Computed values

The reaction Si-CH3 + HCl → Si-Cl + CH4 of one molecule with one Si-CH3 bond in hydrogenated amorphous silicon carbonitride (SiCN:H) with 39% H (modelled as Si36N22C28H54) (at one 1.87 Å bond picked for a low transition state, with the attacked Si bonded to 1 N and 3 C, and the leaving C to 3 H and 1 Si at angles of 111°, 111° and 112° to the bond) was studied in PBE0-D3(BJ) on r2SCAN+rVV10 geometries (remark: the glass is a bond-switching model; the highest of 2 saddles; a higher saddle may lie on the way), where its calculated transition-state band gap at Γ equals 5.38 eV.